First-principles data

alpha-Al2O3, Mg_Al–Cu_i, charge 0, atom: Cu with 6 O at 2.08 Å, 1 Mg at 2.15 Å and 1 Al at 2.19 Å, part of the defect
functional: PBEsol ΔSCF on r²SCAN geometries
remark: such values missed their lab check, which had only other elements
ΔEB(Cu 2p) relative to Cu_Al (q = -2): 2.17 eV